First-principles data

Mg4ZnSe5 [R3m] was studied in r²SCAN, where its wavenumber of the lowest-lying optical phonon at the Brillouin zone centre (negative if imaginary) equals 34.20 cm-1. Within AM05, MgSiF6 [R-3] is found to have a wavenumber of the lowest-lying optical phonon at the Brillouin zone centre (negative if imaginary) of 59.27 cm-1. Within MACE-MPA-0 (machine-learned potential), TiAu2 [I4/mmm] (ε = +2.4% along [100], all other strain components zero) is found to have a wavenumber of the lowest-lying optical phonon at the Brillouin zone centre (negative if imaginary) of 105.0 cm-1. Au4Cu3 [I4/mmm] was studied in r²SCAN, where its wavenumber of the lowest-lying optical phonon at the Brillouin zone centre (negative if imaginary) equals 44.75 cm-1. Within MACE-MPA-0 (machine-learned potential), Ta2NbWRu2 [Cmmm] (P = 20 GPa) is found to have a wavenumber of the lowest-lying optical phonon at the Brillouin zone centre (negative if imaginary) of 108.0 cm-1. Within PBEsol, MgTiIrTl [F-43m] is found to have a wavenumber of the lowest-lying optical phonon at the Brillouin zone centre (negative if imaginary) of 127.0 cm-1 and an optical anisotropy Δn (n_e − n_o) of 0.000. Cs2HfBr5I [I4mm] (+2% uniaxial strain along [110]) was studied in PBEsol, where its wavenumber of the lowest-lying optical phonon at the Brillouin zone centre (negative if imaginary) equals 17.77 cm-1, its average electronic part of the relative permittivity equals 3.627 and its long-wavelength refractive index n_∞ averaged over polarisation directions equals 1.905. LaCuS2 [P3m1] (+0.75% shear, axes [0001] and [1-100]) was studied in MACE-MPA-0 (machine-learned potential), where its wavenumber of the lowest-lying optical phonon at the Brillouin zone centre (negative if imaginary) equals 54.67 cm-1.